When the (100) surface of Ti7Rh in Immm (7.7 Å film) is calculated with DFT (LDA) (remark: doubtful: it includes the strain energy of another functional's geometry), the surface energy is 2.40 J/m².

We ran DFT-PBEsol on ScTiO(110) in P4/nmm (4.4 Å film) and found that its surface energy is 1.40 J/m².

We ran MACE-MPA-0 (machine-learned potential) on BaIrNiZn(11-20) in R3m (8.5 Å film) and found that its surface energy is 0.98 J/m².

When ordered Mn2Co4AlSn0.5Si0.5 in C2/m is calculated with MACE-MPA-0 (machine-learned potential), the volume is 12.0 Å³ per atom.

When Al2BPAs2(11-20) in P3m1 (9.4 Å film) is calculated with DFT-HSE06 (remark: doubtful: it includes the strain energy of another functional's geometry), the surface energy is 0.43 J/m².

When substitutional Ag on the Sn site (Ag_Sn) in Sn2TiO4 in P42/mbc (1 in 8) is calculated with DFT-r2SCAN, the lattice constant c is 5.959 Å, the mean distance from the doped site to its 3 nearest neighbours is 2.464 Å and the change in volume per atom is -4.167 %.

We ran DFT-r2SCAN on Sr3Ni in P6322 and found that its bulk modulus is 18 GPa.

We ran HSE06+D3 on SnSe2 in R-3m and found that its lattice constant a is 3.812 Å, its lattice constant c is 19.44 Å, its density is 5.632 g/cm³, its mean distance to the nearest neighbour is 2.698 Å and its mean spacing of the layers is 6.480 Å. As measured, SnSe2 (trigonal, P-3m1) has a density of 6.01 g/cm³.